Calculated properties

Formula	Case	Functional	Remark	Magnitude of the vacuum-level step across the film [eV]
slab model of the tetragonal HfO$_2$ (001) surface (P42/nmc, free-standing, 6 cation layers)	planes indexed using lattice constants 3.6, 3.6, 5.2 Å, after adsorption of 2 H$_2$O on each face of the 25 Å² cell	HSE06 on r²SCAN+rVV10 geometries	not checked against measurements; the film left that phase as it relaxed, and what it became depends on the search; sensitive to the arrangement of H	0.83